A surface F atom (bonded to 3 Ti; level with the surface's top heavy atom; one of 12 alike) of TiN(111), with a full layer of F in the places of the next N was studied in r2SCAN+rVV10 (remark: an idealized termination), where its F–Ti bond length equals 2.13 Å.